[DFT (PBEsol)] Cu substituting for Mo at the (114)[1-10] symmetric tilt grain boundary in C11b MoSi2, one solute atom per 0.81 nm² (remark: not checked against measurements): solute binding energy at the most stable site relative to a substitutional site in bulk MoSi2, negative if bound = -1.65 eV